DFT results

Formula	Space group	Case	Theory	Remark	Result
Cu3Si	I4/mmm	-	DFT-r2SCAN	-	electronic density of states near the Fermi level (within about 0.2 eV) 0.224 states/eV per atom; average electron speed at the Fermi level 9.389 10⁵ m/s; ħω_p (directional average) 7.237 eV; ωp (basal plane) 7.518 eV; bare c-axis plasma frequency ωp,c 6.641 eV; bulk resistivity × MFP, directional mean 9.221 10⁻¹⁶ Ω m²
Ba8Cd3Zn	C2/m, no. 12	-	PET-MAD-S 1.6 (machine-learned potential)	-	S-wave velocity of the polycrystalline material 1.427 km/s; Debye temperature derived from elastic moduli 131.8 K
Mg3O4Zn	P4/mmm, no. 123	-	DFT-HSE06	doubtful: it includes the strain energy of another functional's geometry	heat of formation -2.50 eV per atom
As2Cs2Ga2O	C2/m, no. 12	[100]–[010] shear strain: +2.25%	DFT (LDA)	-	E(ε) − E(0) 1.040 meV/atom; shear stress component 0.591 GPa